Computed values

crystal, space group, case, functional, remark, result
BiSb3S4Te2, Cm, -, LDA, -, calculated band gap 0.60 eV
Ru3As2, P-3m1, lattice parameters set to Ru3P2 values, PBEsol, without LO-TO splitting, highest zone-center phonon frequency 363 cm-1